Computed values

HfZr2GeO8 (P-42m) by r2SCAN -> static dielectric constant ε$_0$ 20.2
zinc titanium fluoride ZnTiF$_6$ (Fm-3m, cubic) by PBEsol -> static dielectric constant ε$_0$ 8.5
AuBO$_2$ (Cc, monoclinic) by PBEsol (remark: doubtful) -> static dielectric constant ε$_0$ 6.0
titanium platinum tin silicide Ti$_3$Pt$_3$SnSi$_2$ (Imm2, orthorhombic) by PBEsol (remark: doubtful) -> static dielectric constant ε$_0$ 24.1
IrSbP (P2$_1$/c, monoclinic), -1.5% isotropic strain within the (001) plane by PBEsol (remark: doubtful) -> static dielectric constant ε$_0$ 26.6
cadmium tantalum oxide CdTa$_2$O$_6$ (C2/m, monoclinic) by PBEsol -> static dielectric constant ε$_0$ 15.3
potassium selenide K$_2$Se (Pnma, orthorhombic) by PBEsol -> static dielectric constant ε$_0$ 9.2
TlK$_2$AsI$_6$ (R3, rhombohedral) by r2SCAN+D4 -> static dielectric constant ε$_0$ 22.2
AuAsO2 (P21/m) by r2SCAN (remark: doubtful: this method may have relaxed the cell to another structure than the given one) -> static dielectric constant ε$_0$ 12.5
Al$_2$Sc$_2$InYN$_6$ (Cm, monoclinic), [001], [010] shear strain component = +3% by r2SCAN -> static dielectric constant ε$_0$ 43.3
potassium tantalum bismuth oxide K$_2$TaBiO$_6$ (Fm-3m, cubic) by PBEsol (remark: doubtful) -> static dielectric constant ε$_0$ 28.3
ordered Mg$_{0.5}$Hg$_{0.5}$S (R-3m, rhombohedral), +1% isotropic strain within the (0001) plane by PBEsol -> static dielectric constant ε$_0$ 8.6